Relaxed structures from a DFT study of these cases:
- a 2-atom Zn cluster on α-cristobalite SiO2(101) with 4.9 F per nm²
- a single Zn adatom on α-cristobalite SiO2(101) with 4.9 F per nm²
- a 3-atom Zn cluster on α-cristobalite SiO2(101) with 4.9 F per nm²
- a 4-atom Zn cluster on α-cristobalite SiO2(101) with 4.9 F per nm²
- a 5-atom Zn cluster on α-cristobalite SiO2(101) with 4.9 F per nm²
- a 6-atom Zn cluster on α-cristobalite SiO2(101) with 4.9 F per nm²

They can include metastable forms and reference structures, such as a clean host or a free molecule. Learned potentials proposed many of the starting structures, and made any amorphous part.

A slab (F8H8O56Si32Zn5), relaxed in r2SCAN+rVV10 with the first 40 atoms held:
109
Lattice="12.8567 0 0 -2.0524 12.6918 0 0 0 26.7" pbc="T T F"
H 7.08 2.814 2
H 3.353 5.987 2
H -0.375 9.16 2
H 8.755 12.333 2
H 1.73 0.184 2.474
H 10.859 3.357 2.474
H 7.132 6.53 2.474
H 3.405 9.703 2.474
O 5.86 1.102 3.332
O 2.133 4.275 3.332
O 11.262 7.448 3.332
O 7.535 10.621 3.332
Si 6.589 2.542 3.355
Si 2.862 5.715 3.355
Si -0.866 8.888 3.355
Si 8.264 12.061 3.355
Si 2.254 0.294 3.843
O 9.267 0.518 3.774
Si 11.383 3.467 3.843
O 5.539 3.691 3.774
Si 7.656 6.64 3.843
O 1.812 6.864 3.774
Si 3.929 9.813 3.843
O 10.941 10.037 3.774
O 0 2.816 3.898
O 9.129 5.989 3.898
O 5.402 9.162 3.898
O 1.675 12.335 3.898
Si 5.232 0.017 4.345
O 2.383 1.84 4.29
Si 1.505 3.19 4.345
O 11.512 5.013 4.29
Si 10.634 6.363 4.345
O 7.785 8.186 4.29
Si 6.907 9.536 4.345
O 4.058 11.359 4.29
O 7.806 2.578 4.414
O 4.078 5.75 4.414
O 0.351 8.923 4.414
O 9.48 12.096 4.414
Si 9.105 1.719 4.846
Si 5.375 4.891 4.847
Si 1.649 8.064 4.846
Si 10.778 11.237 4.845
O 10.408 2.675 4.868
O 6.68 5.846 4.868
O 2.953 9.019 4.868
O -0.774 12.191 4.868
O 5.259 0.643 5.836
O 1.542 3.83 5.83
O 10.662 6.994 5.834
O 6.938 10.163 5.834
O 8.917 1.127 6.334
O 5.17 4.296 6.333
O 1.442 7.469 6.332
O 10.57 10.639 6.33
Si 4.695 0.363 7.322
O 0.237 2.098 7.267
Si 0.974 3.538 7.31
O 9.352 5.279 7.301
Si 10.098 6.714 7.32
O 5.637 8.445 7.311
Si 6.373 9.885 7.32
O 1.901 11.618 7.311
O 3.649 1.521 7.731
O -0.081 4.688 7.722
O 9.057 7.876 7.734
O 5.315 11.037 7.717
Si 9.515 1.279 7.83
Si 5.773 4.444 7.828
Si 2.05 7.615 7.824
Si -1.675 10.791 7.82
O 10.989 0.627 7.925
O 7.244 3.782 7.897
O 3.521 6.954 7.893
O -0.209 10.119 7.89
O 9.647 2.835 8.25
O 5.924 5.998 8.245
O 2.195 9.169 8.245
O -1.517 12.347 8.225
Si 12.512 0.999 8.293
Si 8.751 4.17 8.307
Si 5.03 7.334 8.308
Si 1.299 10.503 8.307
O 5.905 0.398 8.39
O 2.175 3.571 8.387
O 11.31 6.744 8.387
O 7.582 9.931 8.389
O 8.521 0.481 8.813
Si 3.484 2.724 8.8
O 4.782 3.673 8.833
Si -0.241 5.891 8.79
O 1.062 6.835 8.83
Si 8.89 9.082 8.798
O 10.191 10.028 8.835
Si 5.16 12.239 8.788
F -0.236 1.602 9.745
F 8.803 4.772 9.761
F 5.065 7.911 9.771
F 1.334 11.078 9.771
F 3.274 2.131 10.235
F -0.45 5.294 10.227
F 8.684 8.493 10.236
F 4.97 11.629 10.221
Zn 9.863 0.234 11.819
Zn 7.656 2.04 11.808
Zn 10.407 2.737 11.9
Zn 12.145 0.994 13.222
Zn 9.472 1.542 13.971

A slab (F8H8O56Si32Zn5), relaxed in r2SCAN+rVV10 with the first 40 atoms held:
109
Lattice="12.8567 0 0 -2.0524 12.6918 0 0 0 26.7" pbc="T T F"
H 7.08 2.814 2
H 3.353 5.987 2
H -0.375 9.16 2
H 8.755 12.333 2
H 1.73 0.184 2.474
H 10.859 3.357 2.474
H 7.132 6.53 2.474
H 3.405 9.703 2.474
O 5.86 1.102 3.332
O 2.133 4.275 3.332
O 11.262 7.448 3.332
O 7.535 10.621 3.332
Si 6.589 2.542 3.355
Si 2.862 5.715 3.355
Si -0.866 8.888 3.355
Si 8.264 12.061 3.355
Si 2.254 0.294 3.843
O 9.267 0.518 3.774
Si 11.383 3.467 3.843
O 5.539 3.691 3.774
Si 7.656 6.64 3.843
O 1.812 6.864 3.774
Si 3.929 9.813 3.843
O 10.941 10.037 3.774
O 0 2.816 3.898
O 9.129 5.989 3.898
O 5.402 9.162 3.898
O 1.675 12.335 3.898
Si 5.232 0.017 4.345
O 2.383 1.84 4.29
Si 1.505 3.19 4.345
O 11.512 5.013 4.29
Si 10.634 6.363 4.345
O 7.785 8.186 4.29
Si 6.907 9.536 4.345
O 4.058 11.359 4.29
O 7.806 2.578 4.414
O 4.078 5.75 4.414
O 0.351 8.923 4.414
O 9.48 12.096 4.414
Si 9.104 1.719 4.845
Si 5.377 4.892 4.847
Si 1.65 8.066 4.845
Si 10.778 11.238 4.847
O 10.408 2.674 4.866
O 6.681 5.847 4.866
O 2.954 9.02 4.866
O -0.774 12.193 4.866
O 5.262 0.646 5.833
O 1.54 3.817 5.834
O 10.659 6.993 5.834
O 6.938 10.166 5.833
O 8.9 1.124 6.33
O 5.175 4.301 6.334
O 1.448 7.477 6.332
O 10.577 10.646 6.333
Si 4.699 0.367 7.319
O 0.223 2.103 7.302
Si 0.975 3.533 7.317
O 9.35 5.284 7.313
Si 10.095 6.717 7.319
O 5.642 8.45 7.311
Si 6.378 9.889 7.321
O 1.907 11.622 7.306
O 3.653 1.526 7.726
O -0.074 4.692 7.716
O 9.059 7.879 7.735
O 5.332 11.046 7.728
Si 9.503 1.278 7.823
Si 5.775 4.45 7.829
Si 2.058 7.63 7.822
Si -1.675 10.8 7.827
O 10.972 0.615 7.899
O 7.246 3.789 7.904
O 3.528 6.973 7.892
O -0.205 10.141 7.897
O 9.651 2.833 8.235
O 5.922 6.003 8.249
O -1.532 12.354 8.243
Si 12.482 0.994 8.306
Si 8.756 4.166 8.31
Si 5.037 7.343 8.314
O 2.192 9.18 8.253
Si 1.303 10.518 8.314
O 5.909 0.403 8.386
O 2.176 3.564 8.393
O 11.311 6.745 8.381
O 7.588 9.93 8.387
O 8.514 0.508 8.832
Si 3.49 2.724 8.8
O 4.79 3.668 8.831
Si -0.234 5.902 8.769
O 1.07 6.837 8.817
Si 8.894 9.083 8.8
O 10.191 10.031 8.834
Si 5.165 12.249 8.794
F 12.525 1.578 9.766
F 8.811 4.736 9.775
F 5.088 7.933 9.77
F 1.358 11.116 9.767
F 3.294 2.112 10.229
F -0.432 5.301 10.212
F 8.683 8.493 10.236
F 4.963 11.657 10.23
Zn 2.787 5.708 11.469
Zn -0.327 8.466 11.482
Zn 1.058 3.804 12.519
Zn 10.838 6.589 12.637
Zn 0.657 6.432 12.941

A slab (F8H8O56Si32Zn5), relaxed in r2SCAN+rVV10 with the first 40 atoms held:
109
Lattice="12.8567 0 0 -2.0524 12.6918 0 0 0 26.7" pbc="T T F"
H 7.08 2.814 2
H 3.353 5.987 2
H -0.375 9.16 2
H 8.755 12.333 2
H 1.73 0.184 2.474
H 10.859 3.357 2.474
H 7.132 6.53 2.474
H 3.405 9.703 2.474
O 5.86 1.102 3.332
O 2.133 4.275 3.332
O 11.262 7.448 3.332
O 7.535 10.621 3.332
Si 6.589 2.542 3.355
Si 2.862 5.715 3.355
Si -0.866 8.888 3.355
Si 8.264 12.061 3.355
Si 2.254 0.294 3.843
O 9.267 0.518 3.774
Si 11.383 3.467 3.843
O 5.539 3.691 3.774
Si 7.656 6.64 3.843
O 1.812 6.864 3.774
Si 3.929 9.813 3.843
O 10.941 10.037 3.774
O 0 2.816 3.898
O 9.129 5.989 3.898
O 5.402 9.162 3.898
O 1.675 12.335 3.898
Si 5.232 0.017 4.345
O 2.383 1.84 4.29
Si 1.505 3.19 4.345
O 11.512 5.013 4.29
Si 10.634 6.363 4.345
O 7.785 8.186 4.29
Si 6.907 9.536 4.345
O 4.058 11.359 4.29
O 7.806 2.578 4.414
O 4.078 5.75 4.414
O 0.351 8.923 4.414
O 9.48 12.096 4.414
Si 9.104 1.719 4.846
Si 5.376 4.891 4.846
Si 1.649 8.065 4.846
Si 10.779 11.239 4.843
O 10.408 2.673 4.866
O 6.68 5.846 4.866
O 2.953 9.019 4.866
O -0.774 12.193 4.865
O 5.267 0.649 5.832
O 1.535 3.819 5.834
O 10.66 6.989 5.835
O 6.935 10.161 5.836
O 8.902 1.125 6.331
O 5.172 4.296 6.33
O 1.444 7.475 6.332
O 10.579 10.647 6.328
Si 4.708 0.354 7.316
O 0.234 2.092 7.291
Si 0.974 3.53 7.318
O 9.366 5.263 7.308
Si 10.104 6.702 7.323
O 5.641 8.437 7.311
Si 6.38 9.874 7.324
O 1.924 11.603 7.284
O 3.651 1.498 7.734
O -0.074 4.68 7.738
O 9.051 7.848 7.74
O 5.333 11.028 7.74
Si 9.503 1.271 7.826
Si 5.777 4.437 7.823
Si 2.052 7.611 7.825
Si -1.673 10.788 7.82
O 10.976 0.613 7.896
O 7.248 3.78 7.892
O 3.524 6.955 7.886
O -0.198 10.139 7.888
O 9.649 2.822 8.249
O -1.534 12.341 8.248
Si 12.487 0.987 8.295
Si 8.757 4.158 8.308
O 5.918 5.989 8.251
Si 5.031 7.328 8.308
O 2.194 9.163 8.255
Si 1.314 10.506 8.292
O 5.912 0.386 8.388
O 2.183 3.553 8.386
O 11.318 6.736 8.384
O 7.59 9.906 8.389
O 8.515 0.495 8.829
Si 3.491 2.708 8.793
O 4.791 3.652 8.826
Si -0.235 5.889 8.801
O 1.074 6.822 8.827
Si 8.896 9.059 8.8
O 10.2 9.995 8.811
Si 5.169 12.234 8.801
F 1.37 11.119 9.744
F 12.548 1.585 9.753
F 8.793 4.737 9.769
F 5.066 7.906 9.769
F 3.285 2.118 10.231
F -0.44 5.293 10.235
F 8.699 8.473 10.239
F 4.961 11.652 10.239
Zn -0.517 9.041 11.466
Zn 8.915 11.986 11.533
Zn -1.292 11.588 11.886
Zn 12.492 1.092 12.92
Zn 1.028 10.767 12.94

A slab (F8H8O56Si32Zn5), relaxed in r2SCAN+rVV10 with the first 40 atoms held:
109
Lattice="12.8567 0 0 -2.0524 12.6918 0 0 0 26.7" pbc="T T F"
H 7.08 2.814 2
H 3.353 5.987 2
H -0.375 9.16 2
H 8.755 12.333 2
H 1.73 0.184 2.474
H 10.859 3.357 2.474
H 7.132 6.53 2.474
H 3.405 9.703 2.474
O 5.86 1.102 3.332
O 2.133 4.275 3.332
O 11.262 7.448 3.332
O 7.535 10.621 3.332
Si 6.589 2.542 3.355
Si 2.862 5.715 3.355
Si -0.866 8.888 3.355
Si 8.264 12.061 3.355
Si 2.254 0.294 3.843
O 9.267 0.518 3.774
Si 11.383 3.467 3.843
O 5.539 3.691 3.774
Si 7.656 6.64 3.843
O 1.812 6.864 3.774
Si 3.929 9.813 3.843
O 10.941 10.037 3.774
O 0 2.816 3.898
O 9.129 5.989 3.898
O 5.402 9.162 3.898
O 1.675 12.335 3.898
Si 5.232 0.017 4.345
O 2.383 1.84 4.29
Si 1.505 3.19 4.345
O 11.512 5.013 4.29
Si 10.634 6.363 4.345
O 7.785 8.186 4.29
Si 6.907 9.536 4.345
O 4.058 11.359 4.29
O 7.806 2.578 4.414
O 4.078 5.75 4.414
O 0.351 8.923 4.414
O 9.48 12.096 4.414
Si 9.104 1.719 4.846
Si 5.376 4.892 4.846
Si 1.649 8.065 4.846
Si 10.779 11.239 4.844
O 10.408 2.674 4.866
O 6.68 5.847 4.866
O 2.953 9.019 4.866
O -0.773 12.192 4.866
O 5.261 0.643 5.835
O 1.536 3.824 5.831
O 10.665 6.99 5.834
O 6.936 10.162 5.836
O 8.905 1.126 6.332
O 5.172 4.296 6.33
O 1.445 7.472 6.331
O 10.574 10.65 6.33
Si 4.704 0.357 7.322
O 0.242 2.085 7.276
Si 0.973 3.527 7.314
O 9.358 5.268 7.299
Si 10.103 6.701 7.318
O 5.634 8.444 7.308
Si 6.379 9.877 7.323
O 1.919 11.608 7.31
O 3.655 1.51 7.735
O -0.081 4.673 7.734
O 9.054 7.855 7.727
O 5.336 11.036 7.736
Si 9.509 1.278 7.826
Si 5.776 4.444 7.824
Si 2.049 7.612 7.825
Si -1.675 10.794 7.822
O 10.98 0.621 7.9
O 7.246 3.784 7.896
O 3.522 6.958 7.89
O -0.203 10.138 7.887
O 9.648 2.831 8.245
O 5.92 5.997 8.242
Si 12.492 0.997 8.3
Si 8.754 4.165 8.306
Si 5.029 7.334 8.307
O 2.188 9.163 8.256
Si 1.305 10.505 8.311
O -1.537 12.344 8.256
O 5.916 0.396 8.386
O 2.181 3.56 8.382
O 11.313 6.731 8.385
O 7.589 9.906 8.39
O 8.519 0.501 8.829
Si 3.489 2.717 8.796
O 4.787 3.666 8.827
Si -0.238 5.881 8.797
O 1.069 6.817 8.822
Si 8.897 9.059 8.794
O 10.203 9.995 8.817
Si 5.171 12.242 8.796
F 12.563 1.626 9.74
F 8.798 4.75 9.764
F 5.071 7.911 9.769
F 1.346 11.094 9.769
F 3.286 2.133 10.234
F -0.442 5.291 10.233
F 8.706 8.456 10.228
F 4.966 11.657 10.236
Zn -0.721 8.914 11.423
Zn 8.213 11.888 11.579
Zn 10.535 10.903 12.125
Zn 12.029 0.651 12.758
Zn 8.844 11.382 14.009

A slab (F8H8O56Si32Zn5), relaxed in r2SCAN+rVV10 with the first 40 atoms held:
109
Lattice="12.8567 0 0 -2.0524 12.6918 0 0 0 26.7" pbc="T T F"
H 7.08 2.814 2
H 3.353 5.987 2
H -0.375 9.16 2
H 8.755 12.333 2
H 1.73 0.184 2.474
H 10.859 3.357 2.474
H 7.132 6.53 2.474
H 3.405 9.703 2.474
O 5.86 1.102 3.332
O 2.133 4.275 3.332
O 11.262 7.448 3.332
O 7.535 10.621 3.332
Si 6.589 2.542 3.355
Si 2.862 5.715 3.355
Si -0.866 8.888 3.355
Si 8.264 12.061 3.355
Si 2.254 0.294 3.843
O 9.267 0.518 3.774
Si 11.383 3.467 3.843
O 5.539 3.691 3.774
Si 7.656 6.64 3.843
O 1.812 6.864 3.774
Si 3.929 9.813 3.843
O 10.941 10.037 3.774
O 0 2.816 3.898
O 9.129 5.989 3.898
O 5.402 9.162 3.898
O 1.675 12.335 3.898
Si 5.232 0.017 4.345
O 2.383 1.84 4.29
Si 1.505 3.19 4.345
O 11.512 5.013 4.29
Si 10.634 6.363 4.345
O 7.785 8.186 4.29
Si 6.907 9.536 4.345
O 4.058 11.359 4.29
O 7.806 2.578 4.414
O 4.078 5.75 4.414
O 0.351 8.923 4.414
O 9.48 12.096 4.414
Si 9.104 1.718 4.847
Si 5.376 4.892 4.846
Si 1.649 8.065 4.846
Si 10.779 11.239 4.844
O 10.408 2.673 4.866
O 6.68 5.846 4.866
O 2.953 9.019 4.866
O -0.773 12.192 4.865
O 5.261 0.645 5.834
O 1.534 3.824 5.832
O 10.668 6.988 5.834
O 6.937 10.161 5.836
O 8.904 1.125 6.334
O 5.171 4.296 6.33
O 1.443 7.474 6.332
O 10.573 10.651 6.33
Si 4.701 0.358 7.319
O 0.233 2.086 7.275
Si 0.967 3.528 7.313
O 9.355 5.268 7.301
Si 10.1 6.703 7.316
O 5.627 8.444 7.306
Si 6.374 9.877 7.321
O 1.916 11.609 7.304
O 3.65 1.509 7.732
O -0.085 4.676 7.734
O 9.05 7.859 7.717
O 5.332 11.036 7.734
Si 9.504 1.276 7.83
Si 5.771 4.444 7.824
Si 2.044 7.613 7.827
Si -1.68 10.794 7.822
O 10.974 0.618 7.91
O 7.241 3.783 7.9
O 3.516 6.957 7.897
O -0.207 10.139 7.893
O 5.916 5.996 8.246
Si 12.488 0.996 8.3
O 9.644 2.829 8.25
Si 8.751 4.164 8.307
Si 5.026 7.333 8.307
O 2.184 9.164 8.259
Si 1.303 10.507 8.308
O -1.541 12.343 8.26
O 5.909 0.396 8.388
O 2.172 3.556 8.386
O 11.306 6.733 8.388
O 7.58 9.902 8.395
O 8.513 0.5 8.832
Si 3.484 2.716 8.793
O 4.781 3.667 8.827
Si -0.244 5.885 8.797
O 1.062 6.822 8.825
Si 8.892 9.056 8.791
O 10.194 9.998 8.817
Si 5.164 12.243 8.795
F 12.561 1.627 9.74
F 8.794 4.75 9.765
F 5.071 7.914 9.767
F 1.348 11.105 9.763
F 3.285 2.127 10.231
F -0.447 5.294 10.233
F 8.709 8.438 10.22
F 4.956 11.652 10.232
Zn -0.756 9.094 11.449
Zn 7.976 11.537 11.734
Zn 10.475 11.052 12.084
Zn 11.567 0.704 12.602
Zn 8.939 11.378 14.099

A slab (F8H8O56Si32Zn5), relaxed in PBEsol with the first 40 atoms held:
109
Lattice="12.8567 0 0 -2.0524 12.6918 0 0 0 26.7" pbc="T T F"
H 7.08 2.814 2
H 3.353 5.987 2
H -0.375 9.16 2
H 8.755 12.333 2
H 1.73 0.184 2.474
H 10.859 3.357 2.474
H 7.132 6.53 2.474
H 3.405 9.703 2.474
O 5.86 1.102 3.332
O 2.133 4.275 3.332
O 11.262 7.448 3.332
O 7.535 10.621 3.332
Si 6.589 2.542 3.355
Si 2.862 5.715 3.355
Si -0.866 8.888 3.355
Si 8.264 12.061 3.355
Si 2.254 0.294 3.843
O 9.267 0.518 3.774
Si 11.383 3.467 3.843
O 5.539 3.691 3.774
Si 7.656 6.64 3.843
O 1.812 6.864 3.774
Si 3.929 9.813 3.843
O 10.941 10.037 3.774
O 0 2.816 3.898
O 9.129 5.989 3.898
O 5.402 9.162 3.898
O 1.675 12.335 3.898
Si 5.232 0.017 4.345
O 2.383 1.84 4.29
Si 1.505 3.19 4.345
O 11.512 5.013 4.29
Si 10.634 6.363 4.345
O 7.785 8.186 4.29
Si 6.907 9.536 4.345
O 4.058 11.359 4.29
O 7.806 2.578 4.414
O 4.078 5.75 4.414
O 0.351 8.923 4.414
O 9.48 12.096 4.414
Si 9.106 1.718 4.858
O 10.414 2.675 4.883
Si 5.379 4.891 4.859
O 6.687 5.848 4.882
Si 1.653 8.065 4.857
O 2.96 9.021 4.882
Si 10.781 11.237 4.859
O -0.768 12.194 4.882
O 5.261 0.639 5.846
O 1.537 3.811 5.846
O 10.66 6.986 5.846
O 6.937 10.159 5.845
O 8.901 1.128 6.353
O 5.176 4.305 6.356
O 1.449 7.481 6.355
O 10.578 10.651 6.356
Si 4.705 0.375 7.344
Si 0.98 3.544 7.343
Si 10.106 6.724 7.346
Si 6.385 9.896 7.346
O 0.221 2.113 7.353
O 9.351 5.291 7.363
O 5.643 8.457 7.362
O 1.906 11.629 7.357
O 3.657 1.544 7.744
O -0.07 4.713 7.743
O 5.335 11.063 7.746
O 9.065 7.894 7.752
O 10.977 0.603 7.932
Si 9.51 1.284 7.852
O 7.251 3.776 7.936
Si 5.782 4.456 7.857
O 3.533 6.961 7.924
Si 2.064 7.635 7.852
O -0.201 10.129 7.93
Si -1.669 10.807 7.856
O 9.673 2.84 8.277
O 5.944 6.009 8.29
O 2.215 9.186 8.293
O -1.511 12.362 8.285
O 5.917 0.429 8.417
Si 12.484 0.997 8.36
O 2.185 3.592 8.423
Si 8.758 4.168 8.363
O 11.324 6.77 8.415
Si 5.039 7.344 8.368
O 7.598 9.956 8.418
Si 1.305 10.519 8.368
Si 3.495 2.735 8.834
Si -0.226 5.914 8.818
Si 8.901 9.092 8.832
Si 5.17 12.26 8.828
O 8.524 0.522 8.88
O 4.799 3.684 8.88
O 1.083 6.852 8.872
O 10.202 10.044 8.883
F 12.515 1.561 9.836
F 8.8 4.719 9.844
F 5.078 7.913 9.841
F 1.346 11.095 9.838
F 3.292 2.119 10.269
F -0.434 5.308 10.267
F 8.681 8.498 10.274
F 4.961 11.665 10.27
Zn 2.8 5.697 11.691
Zn -0.309 8.445 11.691
Zn 1.068 3.804 12.741
Zn 10.862 6.595 12.883
Zn 0.678 6.428 13.162

A slab (F8H8O56Si32Zn5), relaxed in rev-vdW-DF2 with the first 40 atoms held:
109
Lattice="12.8567 0 0 -2.0524 12.6918 0 0 0 26.7" pbc="T T F"
H 7.08 2.814 2
H 3.353 5.987 2
H -0.375 9.16 2
H 8.755 12.333 2
H 1.73 0.184 2.474
H 10.859 3.357 2.474
H 7.132 6.53 2.474
H 3.405 9.703 2.474
O 5.86 1.102 3.332
O 2.133 4.275 3.332
O 11.262 7.448 3.332
O 7.535 10.621 3.332
Si 6.589 2.542 3.355
Si 2.862 5.715 3.355
Si -0.866 8.888 3.355
Si 8.264 12.061 3.355
Si 2.254 0.294 3.843
O 9.267 0.518 3.774
Si 11.383 3.467 3.843
O 5.539 3.691 3.774
Si 7.656 6.64 3.843
O 1.812 6.864 3.774
Si 3.929 9.813 3.843
O 10.941 10.037 3.774
O 0 2.816 3.898
O 9.129 5.989 3.898
O 5.402 9.162 3.898
O 1.675 12.335 3.898
Si 5.232 0.017 4.345
O 2.383 1.84 4.29
Si 1.505 3.19 4.345
O 11.512 5.013 4.29
Si 10.634 6.363 4.345
O 7.785 8.186 4.29
Si 6.907 9.536 4.345
O 4.058 11.359 4.29
O 7.806 2.578 4.414
O 4.078 5.75 4.414
O 0.351 8.923 4.414
O 9.48 12.096 4.414
Si 9.105 1.715 4.864
O 10.416 2.674 4.893
Si 5.377 4.888 4.866
O 6.688 5.847 4.892
Si 1.651 8.061 4.864
O 2.961 9.02 4.892
Si 10.779 11.234 4.865
O -0.767 12.194 4.892
O 5.264 0.653 5.844
O 1.539 3.822 5.846
O 10.659 6.999 5.845
O 6.938 10.173 5.844
O 8.891 1.112 6.357
O 5.165 4.288 6.359
O 1.438 7.462 6.358
O 10.568 10.633 6.359
Si 4.69 0.371 7.336
O 0.222 2.094 7.327
Si 0.965 3.541 7.338
O 9.353 5.271 7.334
Si 10.089 6.721 7.338
O 5.636 8.44 7.327
Si 6.368 9.892 7.338
O 1.902 11.612 7.322
O 3.626 1.53 7.738
O -0.102 4.7 7.733
O 9.028 7.878 7.747
O 5.302 11.048 7.742
O 10.978 0.573 7.926
Si 9.508 1.26 7.857
O 7.253 3.749 7.93
Si 5.781 4.433 7.861
O 3.532 6.928 7.921
Si 2.06 7.609 7.857
O -0.199 10.097 7.925
Si -1.671 10.78 7.86
Si 12.49 0.979 8.346
O 9.681 2.821 8.279
Si 8.765 4.152 8.349
O 5.953 5.993 8.287
Si 5.042 7.329 8.349
O 2.225 9.168 8.287
Si 1.312 10.503 8.347
O -1.502 12.341 8.283
O 5.895 0.423 8.424
O 2.166 3.591 8.43
O 11.302 6.772 8.419
O 7.575 9.95 8.424
Si 3.474 2.722 8.835
Si -0.251 5.9 8.818
Si 8.876 9.077 8.836
Si 5.148 12.245 8.833
O 8.514 0.498 8.883
O 4.789 3.663 8.883
O 1.068 6.833 8.877
O 10.192 10.017 8.885
F 12.523 1.566 9.82
F 8.806 4.731 9.825
F 5.084 7.925 9.817
F 1.357 11.103 9.814
F 3.265 2.101 10.272
F -0.47 5.284 10.262
F 8.655 8.471 10.279
F 4.935 11.639 10.276
Zn 2.87 5.717 11.814
Zn -0.391 8.54 11.782
Zn 0.937 3.644 12.788
Zn 10.624 6.484 12.93
Zn 0.609 6.424 13.415

A slab (F8H8O56Si32Zn5), relaxed in PBEsol with the first 40 atoms held:
109
Lattice="12.8567 0 0 -2.0524 12.6918 0 0 0 26.7" pbc="T T F"
H 7.08 2.814 2
H 3.353 5.987 2
H -0.375 9.16 2
H 8.755 12.333 2
H 1.73 0.184 2.474
H 10.859 3.357 2.474
H 7.132 6.53 2.474
H 3.405 9.703 2.474
O 5.86 1.102 3.332
O 2.133 4.275 3.332
O 11.262 7.448 3.332
O 7.535 10.621 3.332
Si 6.589 2.542 3.355
Si 2.862 5.715 3.355
Si -0.866 8.888 3.355
Si 8.264 12.061 3.355
Si 2.254 0.294 3.843
O 9.267 0.518 3.774
Si 11.383 3.467 3.843
O 5.539 3.691 3.774
Si 7.656 6.64 3.843
O 1.812 6.864 3.774
Si 3.929 9.813 3.843
O 10.941 10.037 3.774
O 0 2.816 3.898
O 9.129 5.989 3.898
O 5.402 9.162 3.898
O 1.675 12.335 3.898
Si 5.232 0.017 4.345
O 2.383 1.84 4.29
Si 1.505 3.19 4.345
O 11.512 5.013 4.29
Si 10.634 6.363 4.345
O 7.785 8.186 4.29
Si 6.907 9.536 4.345
O 4.058 11.359 4.29
O 7.806 2.578 4.414
O 4.078 5.75 4.414
O 0.351 8.923 4.414
O 9.48 12.096 4.414
Si 9.107 1.718 4.859
O 10.414 2.675 4.882
Si 5.379 4.891 4.858
O 6.686 5.848 4.882
Si 1.652 8.064 4.858
O 2.959 9.021 4.882
Si 10.781 11.237 4.858
O -0.768 12.194 4.882
O 5.262 0.639 5.846
O 1.535 3.817 5.845
O 10.667 6.985 5.845
O 6.938 10.157 5.847
O 8.905 1.131 6.356
O 5.174 4.303 6.354
O 1.447 7.477 6.354
O 10.576 10.653 6.356
Si 4.714 0.371 7.348
O 0.24 2.099 7.34
Si 0.982 3.541 7.343
Si 10.113 6.717 7.344
Si 6.389 9.892 7.349
O 9.359 5.283 7.354
O 5.637 8.456 7.363
O 1.921 11.622 7.363
O 9.065 7.885 7.743
O 3.662 1.532 7.754
O -0.072 4.699 7.755
O 5.342 11.059 7.754
O 10.985 0.609 7.932
Si 9.516 1.286 7.855
O 7.253 3.776 7.927
Si 5.785 4.455 7.853
O 3.53 6.948 7.921
Si 2.059 7.623 7.853
O -0.196 10.128 7.92
Si -1.667 10.803 7.854
O 9.673 2.841 8.285
O 5.946 6.009 8.285
O 2.215 9.175 8.292
O -1.511 12.354 8.295
O 5.929 0.429 8.417
Si 12.494 0.998 8.36
O 2.194 3.592 8.417
Si 8.759 4.169 8.36
O 11.326 6.766 8.417
Si 5.034 7.339 8.362
O 7.603 9.943 8.42
Si 1.31 10.509 8.364
Si 3.5 2.733 8.831
Si -0.228 5.902 8.833
Si 8.906 9.078 8.829
Si 5.18 12.258 8.832
O 8.534 0.518 8.883
O 4.801 3.687 8.878
O 1.081 6.843 8.876
O 10.215 10.022 8.879
F 12.539 1.584 9.826
F 8.79 4.733 9.835
F 5.06 7.895 9.84
F 1.337 11.073 9.84
F 3.29 2.144 10.276
F -0.442 5.31 10.277
F 8.697 8.468 10.267
F 4.963 11.666 10.275
Zn -0.75 8.931 11.745
Zn 8.122 11.802 12.035
Zn 10.419 10.764 12.59
Zn 11.983 0.541 13.186
Zn 8.753 11.32 14.474
